DFT results

| compound | case | theory | remark | result |
|---|---|---|---|---|
| neutral Br atom interacting with a neutral Te atom in vacuum | lowest electronic state found, unrestricted calculation | scalar-relativistic ωB97M-V | unlike r2SCAN's | net number of unpaired spins (0.6 Å apart) 3; net number of unpaired spins (0.7 Å apart) 1 |
| oxygen interstitial defect in amorphous In-Ga-Zn oxide of metal composition In:Ga:Zn = 1:3:6 | peroxo site, q = 0 geometry: d(O–Ga) = 1.88 Å, d(O–Zn) = 2.04 Å, d(O′–Ga) = 1.99 Å, d(O′–Zn) = 2.00 Å | HSE06 | a learned potential made the glass; not checked against measurements, and a related check on crystals missed; a single hole may be bound too weakly; one site in one model; a lower form of another sort isn't counted | effective correlation energy U -1.26 eV |
| aqueous cleavage of the Si-F bond of Si(OSiH3)3-F (a cluster model of fluorinated SiO2) by HO2⁻ (keeping its O-O bond) | 3 added explicit waters, c(etchant) = 1 mol/L, along the associative path | ωB97M-V/SMD//B3LYP-D4 | this method missed its lab check | gas-phase electronic part of the Gibbs energy barrier at 25 °C 44.4 kJ/mol; continuum solvation part of the Gibbs energy barrier at 25 °C -12.0 kJ/mol; zero-point part of the Gibbs energy barrier at 25 °C -4.3 kJ/mol; thermal enthalpy part of the Gibbs energy barrier at 25 °C 1.5 kJ/mol; entropic (-TΔS) part of the Gibbs energy barrier at 25 °C -2.9 kJ/mol |
| gas-phase reaction [ZnHBr]2 → 2 ZnHBr | - | a collision-limit estimate on ωB97M(2)//PBE0-D3(BJ) | not checked against measurements | log10 of an upper bound on the high-pressure rate constant in s⁻¹ (200 °C) 8.8; log10 of an upper bound on the high-pressure rate constant in s⁻¹ (300 °C) 10.1; log10 of an upper bound on the high-pressure rate constant in s⁻¹ (400 °C) 11.1 |